Relaxed structures from a DFT study of pyrrole adsorbed on bare monoclinic ZrO2(-111)

They can include metastable forms and reference structures, such as a clean host or a free molecule. Learned potentials proposed many of the starting structures, and made any amorphous part.

A slab (C4H5NO72Zr36), relaxed in r2SCAN+rVV10 with the first 36 atoms held:
118
Lattice="11.9703 0 0 -4.9808 11.1149 0 0 0 30" pbc="T T F"
O 8.003 3.232 5
O 2.352 6.937 5
O -3.298 10.642 5
O 10.682 0.442 5.446
O 5.032 4.147 5.446
O -0.619 7.852 5.446
O 4.436 0.532 5.537
O -1.214 4.237 5.537
O 5.106 7.942 5.537
O 8.232 0.659 5.926
Zr 9.528 2.347 5.899
O 2.582 4.364 5.926
Zr 3.877 6.052 5.899
O -3.069 8.069 5.926
Zr -1.773 9.757 5.899
O 1.8 2.027 6.142
O 8.12 5.732 6.142
O 2.47 9.437 6.142
Zr 3.832 2.599 6.155
Zr -1.819 6.304 6.155
Zr 4.501 10.009 6.155
Zr 6.307 0.128 6.431
Zr 0.589 0.353 6.428
Zr 0.657 3.833 6.431
Zr 6.909 4.058 6.428
Zr 6.976 7.538 6.431
Zr 1.258 7.763 6.428
O 5.876 2.143 6.948
O 0.226 5.848 6.948
O 6.546 9.553 6.948
O -0.562 2.257 7.149
O 5.758 5.962 7.149
O 0.108 9.667 7.149
O 8.593 3.098 7.498
O 2.943 6.803 7.498
O -2.708 10.508 7.498
O 3.772 2.939 8.141
O -1.876 6.665 8.139
O 4.439 10.36 8.136
O 6.691 0.215 8.51
O 1.043 3.914 8.511
O 7.36 7.621 8.514
O 0.242 0.304 8.733
O 6.563 4.004 8.737
O 0.913 7.712 8.737
Zr -0.114 5.775 9.048
Zr 5.542 2.061 9.052
Zr 6.212 9.482 9.062
O 4.252 0.47 9.226
O -1.401 4.179 9.2
O 4.928 7.878 9.238
Zr -0.283 2.288 9.285
Zr 6.046 5.989 9.287
Zr 0.397 9.699 9.287
Zr 8.616 3.611 9.514
Zr 2.967 7.308 9.515
Zr -2.687 10.998 9.52
O 9.736 1.733 9.597
O 4.077 5.42 9.571
O -1.553 9.129 9.6
Zr 8.455 0.126 9.763
Zr 2.802 3.833 9.752
Zr -2.858 7.544 9.768
O 1.776 1.877 10.083
O 8.106 5.601 10.073
O 2.452 9.3 10.076
O 7.297 1.975 10.306
O 1.642 5.679 10.297
O -3.991 9.392 10.293
O 5.218 10.386 10.643
O 4.576 2.956 10.672
O -1.088 6.648 10.671
O -0.252 2.812 11.308
O 6.027 6.376 11.318
O 0.426 10.199 11.311
O 8.898 3.646 11.656
O 3.248 7.33 11.652
O -2.406 11.038 11.683
O 8.127 0.046 11.882
O 2.459 3.743 11.851
O -3.198 7.465 11.872
Zr 1.443 1.822 12.331
Zr 7.687 2.069 12.387
Zr 7.746 5.542 12.387
Zr 2.028 5.755 12.377
Zr 2.106 9.237 12.381
Zr -3.629 9.476 12.436
O 0.19 0.165 12.58
O 6.367 8.894 12.608
Zr 4.511 3.294 12.656
O 6.554 3.861 12.738
Zr -1.138 7.005 12.65
O 0.898 7.565 12.668
Zr 5.174 10.676 12.662
O 5.753 1.526 12.874
Zr -1.201 3.554 12.895
O 0.112 5.228 12.901
Zr 5.119 7.245 12.878
Zr -0.506 10.947 12.899
O 9.545 1.699 13.298
O 3.89 5.345 13.281
O -1.692 9.039 13.251
O 3.299 1.751 13.365
O -2.34 5.449 13.366
O 3.971 9.125 13.381
O 0.342 2.648 13.814
O 6.668 6.424 13.808
O 1.017 10.071 13.812
H 0.317 1.467 15.12
H 2.333 0.01 15.281
C -3.657 10.748 15.335
H -3.556 8.54 15.396
C -4.142 9.446 15.369
N 0.279 0.492 15.456
C 6.421 9.547 15.514
C 6.102 10.889 15.523
H 5.727 8.729 15.622
H 10.135 0.275 15.655

A slab (C4H5NO72Zr36), relaxed in r2SCAN+rVV10 with the first 36 atoms held:
118
Lattice="11.9703 0 0 -4.9808 11.1149 0 0 0 30" pbc="T T F"
O 8.003 3.232 5
O 2.352 6.937 5
O -3.298 10.642 5
O 10.682 0.442 5.446
O 5.032 4.147 5.446
O -0.619 7.852 5.446
O 4.436 0.532 5.537
O -1.214 4.237 5.537
O 5.106 7.942 5.537
O 8.232 0.659 5.926
Zr 9.528 2.347 5.899
O 2.582 4.364 5.926
Zr 3.877 6.052 5.899
O -3.069 8.069 5.926
Zr -1.773 9.757 5.899
O 1.8 2.027 6.142
O 8.12 5.732 6.142
O 2.47 9.437 6.142
Zr 3.832 2.599 6.155
Zr -1.819 6.304 6.155
Zr 4.501 10.009 6.155
Zr 6.307 0.128 6.431
Zr 0.589 0.353 6.428
Zr 0.657 3.833 6.431
Zr 6.909 4.058 6.428
Zr 6.976 7.538 6.431
Zr 1.258 7.763 6.428
O 5.876 2.143 6.948
O 0.226 5.848 6.948
O 6.546 9.553 6.948
O -0.562 2.257 7.149
O 5.758 5.962 7.149
O 0.108 9.667 7.149
O 8.593 3.098 7.498
O 2.943 6.803 7.498
O -2.708 10.508 7.498
O 3.774 2.96 8.139
O -1.881 6.655 8.136
O 4.441 10.349 8.141
O 6.693 0.209 8.511
O 1.04 3.916 8.514
O 7.36 7.625 8.51
O 0.244 0.299 8.738
O 6.563 4.007 8.737
O 0.912 7.714 8.733
Zr 5.536 2.07 9.048
Zr -0.108 5.776 9.062
Zr 6.212 9.471 9.052
O 4.25 0.474 9.2
O -1.392 4.173 9.238
O 4.921 7.88 9.226
Zr -0.274 2.284 9.287
Zr 6.048 5.994 9.287
Zr 0.387 9.697 9.285
Zr 8.617 3.603 9.515
Zr 2.963 7.293 9.52
Zr -2.685 11.02 9.514
O 9.728 1.715 9.572
O 4.098 5.424 9.6
O -1.565 9.143 9.597
Zr 8.452 0.128 9.752
Zr 2.793 3.839 9.768
Zr -2.846 7.535 9.763
O 1.786 1.896 10.073
O 8.102 5.594 10.076
O 2.446 9.286 10.083
O 7.292 1.974 10.297
O 1.659 5.687 10.293
O -4.004 9.385 10.306
O -1.102 6.681 10.643
O 4.562 2.943 10.671
O 5.245 10.366 10.672
O -0.292 2.671 11.318
O 6.077 6.493 11.311
O 0.418 10.222 11.309
O 8.898 3.625 11.652
O 3.245 7.333 11.683
O -2.402 11.056 11.656
O 8.109 0.037 11.851
O 2.452 3.76 11.872
O -3.173 7.456 11.882
Zr 2.113 9.232 12.332
Zr 1.426 1.836 12.387
Zr 7.679 2.05 12.377
Zr 7.757 5.532 12.381
Zr 2.023 5.771 12.437
Zr -3.613 9.478 12.388
O 0.047 5.189 12.609
O 0.86 7.574 12.582
O 0.235 0.156 12.739
Zr 4.512 3.3 12.65
O 6.548 3.86 12.668
Zr -1.145 6.971 12.661
Zr 5.181 10.704 12.656
O 5.762 1.523 12.901
Zr -1.201 3.539 12.878
Zr 5.145 7.242 12.899
O 6.423 8.936 12.874
Zr -0.531 10.964 12.895
O 9.54 1.64 13.281
O 3.959 5.334 13.251
O -1.756 9.109 13.299
O 3.31 1.744 13.366
O -2.349 5.42 13.381
O 3.969 9.161 13.365
O 0.349 2.719 13.808
O 6.667 6.366 13.812
O 1.012 10.058 13.814
H 0.991 8.877 15.125
C 2 7.043 15.335
H 3.01 7.419 15.281
H 2.103 4.835 15.395
C 1.516 5.741 15.369
C 0.109 5.84 15.516
C -0.211 7.183 15.527
N 0.956 7.901 15.459
H -0.584 5.022 15.623
H -1.159 7.683 15.659

A slab (C4H5NO72Zr36), relaxed in r2SCAN+rVV10 with the first 36 atoms held:
118
Lattice="11.9703 0 0 -4.9808 11.1149 0 0 0 30" pbc="T T F"
O 8.003 3.232 5
O 2.352 6.937 5
O -3.298 10.642 5
O 10.682 0.442 5.446
O 5.032 4.147 5.446
O -0.619 7.852 5.446
O 4.436 0.532 5.537
O -1.214 4.237 5.537
O 5.106 7.942 5.537
O 8.232 0.659 5.926
Zr 9.528 2.347 5.899
O 2.582 4.364 5.926
Zr 3.877 6.052 5.899
O -3.069 8.069 5.926
Zr -1.773 9.757 5.899
O 1.8 2.027 6.142
O 8.12 5.732 6.142
O 2.47 9.437 6.142
Zr 3.832 2.599 6.155
Zr -1.819 6.304 6.155
Zr 4.501 10.009 6.155
Zr 6.307 0.128 6.431
Zr 0.589 0.353 6.428
Zr 0.657 3.833 6.431
Zr 6.909 4.058 6.428
Zr 6.976 7.538 6.431
Zr 1.258 7.763 6.428
O 5.876 2.143 6.948
O 0.226 5.848 6.948
O 6.546 9.553 6.948
O -0.562 2.257 7.149
O 5.758 5.962 7.149
O 0.108 9.667 7.149
O 8.593 3.098 7.498
O 2.943 6.803 7.498
O -2.708 10.508 7.498
O 3.772 2.959 8.14
O -1.875 6.658 8.134
O 4.444 10.364 8.139
O 6.693 0.216 8.51
O 1.046 3.917 8.513
O 7.36 7.626 8.508
O 0.243 0.304 8.736
O 6.559 4.006 8.739
O 0.911 7.712 8.738
Zr 5.538 2.07 9.047
Zr -0.099 5.771 9.051
Zr 6.208 9.476 9.05
O 4.25 0.471 9.2
O -1.393 4.174 9.215
O 4.915 7.883 9.206
Zr -0.279 2.288 9.289
Zr 6.042 5.997 9.29
Zr 0.392 9.701 9.29
Zr 8.618 3.606 9.515
Zr 2.961 7.307 9.525
Zr -2.682 11.017 9.513
O 9.736 1.718 9.593
O 4.094 5.428 9.611
O -1.561 9.134 9.605
Zr -2.855 7.536 9.748
Zr 8.449 0.125 9.758
Zr 2.796 3.84 9.772
O 1.779 1.891 10.08
O 8.104 5.593 10.064
O 2.448 9.3 10.071
O 7.296 1.977 10.299
O 1.65 5.686 10.306
O -4.004 9.392 10.295
O -1.095 6.651 10.647
O 4.556 2.935 10.668
O 5.241 10.357 10.672
O -0.269 2.747 11.322
O 6.101 6.545 11.298
O 0.421 10.218 11.312
O 8.917 3.636 11.653
O 3.238 7.363 11.677
O -2.401 11.058 11.656
O 8.117 0.048 11.859
O 2.439 3.748 11.876
O -3.179 7.463 11.852
Zr 1.449 1.824 12.361
Zr 7.689 2.06 12.378
Zr 7.757 5.548 12.374
Zr 2.061 5.774 12.43
Zr 2.106 9.246 12.376
Zr -3.613 9.476 12.376
Zr 4.521 3.3 12.646
O 6.559 3.866 12.645
Zr -1.143 6.999 12.621
O 0.872 7.578 12.636
O 0.23 0.174 12.696
Zr 5.184 10.709 12.656
O 0.083 5.223 12.809
O 5.772 1.53 12.911
Zr -1.197 3.553 12.89
Zr 5.143 7.253 12.901
O 6.439 8.953 12.89
Zr -0.512 10.956 12.914
O 4.039 5.336 13.074
O 9.556 1.662 13.283
O -1.747 9.077 13.272
O 3.302 1.738 13.373
O -2.341 5.452 13.364
O 3.987 9.168 13.366
O 0.365 2.705 13.832
O 6.67 6.371 13.806
O 1.005 10.057 13.815
H 1.34 3.788 14.804
H 0.906 6.291 15.003
N 2.019 4.473 15.192
C 1.864 5.842 15.202
C 3.226 4.161 15.736
H 3.538 3.13 15.809
C 2.999 6.395 15.785
H 3.151 7.448 15.969
C 3.858 5.331 16.118
H 4.841 5.404 16.556

A slab (C4H5NO72Zr36), relaxed in r2SCAN+rVV10 with the first 36 atoms held:
118
Lattice="11.9703 0 0 -4.9808 11.1149 0 0 0 30" pbc="T T F"
O 8.003 3.232 5
O 2.352 6.937 5
O -3.298 10.642 5
O 10.682 0.442 5.446
O 5.032 4.147 5.446
O -0.619 7.852 5.446
O 4.436 0.532 5.537
O -1.214 4.237 5.537
O 5.106 7.942 5.537
O 8.232 0.659 5.926
Zr 9.528 2.347 5.899
O 2.582 4.364 5.926
Zr 3.877 6.052 5.899
O -3.069 8.069 5.926
Zr -1.773 9.757 5.899
O 1.8 2.027 6.142
O 8.12 5.732 6.142
O 2.47 9.437 6.142
Zr 3.832 2.599 6.155
Zr -1.819 6.304 6.155
Zr 4.501 10.009 6.155
Zr 6.307 0.128 6.431
Zr 0.589 0.353 6.428
Zr 0.657 3.833 6.431
Zr 6.909 4.058 6.428
Zr 6.976 7.538 6.431
Zr 1.258 7.763 6.428
O 5.876 2.143 6.948
O 0.226 5.848 6.948
O 6.546 9.553 6.948
O -0.562 2.257 7.149
O 5.758 5.962 7.149
O 0.108 9.667 7.149
O 8.593 3.098 7.498
O 2.943 6.803 7.498
O -2.708 10.508 7.498
O 3.775 2.964 8.134
O -1.872 6.661 8.139
O 4.445 10.377 8.139
O 6.694 0.21 8.512
O 1.043 3.923 8.509
O 7.365 7.626 8.508
O 0.241 0.303 8.737
O 6.56 4.01 8.738
O 0.916 7.715 8.737
Zr 6.207 9.479 9.046
Zr 5.543 2.072 9.059
Zr -0.108 5.769 9.05
O 4.254 0.468 9.205
O -1.403 4.179 9.203
O 4.914 7.886 9.176
Zr -0.275 2.294 9.285
Zr 6.042 5.998 9.287
Zr 0.395 9.699 9.284
Zr 8.613 3.599 9.523
Zr 2.969 7.32 9.516
Zr -2.683 11.019 9.511
O 9.749 1.721 9.613
O 4.096 5.436 9.625
O -1.563 9.13 9.595
Zr 8.444 0.136 9.765
Zr 2.804 3.831 9.76
Zr -2.849 7.54 9.751
O 1.78 1.893 10.068
O 8.102 5.594 10.069
O 2.452 9.308 10.083
O 7.306 1.978 10.291
O 1.649 5.688 10.301
O -4.007 9.387 10.295
O 4.527 2.924 10.652
O -1.078 6.651 10.673
O 5.225 10.341 10.671
O -0.228 2.834 11.299
O 6.092 6.591 11.29
O 0.411 10.173 11.312
O -2.392 11.044 11.642
O 8.922 3.64 11.676
O 3.255 7.367 11.662
O 8.107 0.072 11.876
O 2.48 3.766 11.874
O -3.179 7.464 11.855
Zr 7.758 5.551 12.338
Zr 1.442 1.846 12.366
Zr 7.685 2.085 12.417
O 6.502 3.905 12.416
Zr 2.043 5.783 12.379
Zr 2.108 9.26 12.386
Zr -3.618 9.473 12.373
O 0.231 0.172 12.627
Zr 5.191 10.724 12.645
Zr 4.518 3.3 12.657
Zr -1.136 7.008 12.654
O 0.9 7.592 12.695
O 5.736 1.534 12.762
Zr -1.168 3.558 12.897
O 0.119 5.255 12.898
Zr 5.141 7.266 12.902
O 6.444 8.956 12.943
Zr -0.539 10.972 12.867
O 9.634 1.647 13.236
O 3.903 5.398 13.284
O -1.75 9.081 13.277
O 3.301 1.724 13.355
O -2.34 5.463 13.362
O 3.977 9.178 13.373
O 0.356 2.667 13.802
O 6.644 6.319 13.793
O 0.998 10.114 13.831
H 7.955 3.987 15.12
C 7.218 3.205 15.242
H 8.383 1.297 15.3
C 7.458 1.848 15.339
H 6.137 0.235 15.473
C 5.824 3.403 15.458
H 5.317 4.356 15.499
N 6.274 1.229 15.643
C 5.279 2.156 15.698
H 4.257 1.869 15.884
